[RPBE//rev-vdW-DF2] reaction Ru(C2H5)Cp(CO)2* → RuCp(CO)2* + C2H5* on Ru(10-15) precovered with 8.9 NH per nm², periodic surface cell of 1.69 square nanometres (remark: it binds differently on the clean surface): transition-state destabilization relative to the clean surface, both energies referenced to the gas (positive = less stable) = 2.94 eV
[rev-vdW-DF2] reaction Rh(acac)(cod)* + O* → Rh(cyclo[CH2CH2CHCHCH2CHCHCH])(acac)* + OH* on Rh(111) precovered with 7.6 O per nm², 1.57 nm² cell, acac: acetylacetonate, cod: 1,5-cyclooctadiene (remark: this method missed its lab check on clean surfaces' barriers; the layer has a lower arrangement that the search missed; the layer rearranges into a higher form than its reference, and a lower one may exist; the search may have missed a lower arrangement of the layer; the clean surface's cell may differ in width; it binds differently on the clean surface): transition-state destabilization relative to the clean surface, both energies referenced to the gas (positive = less stable) = 2.03 eV